Computed values

Q: What does DFT (r2SCAN) give for ZnAgLi3 (01-15) (R3m, #160)?
A: The E_surf is 0.76 J m-2.

Task: estimate the DFT (r2SCAN) result for Ta5GeSi2 (I4/mcm, #140).
Answer: total magnetic moment per atom 0.00 Bohr magnetons per atom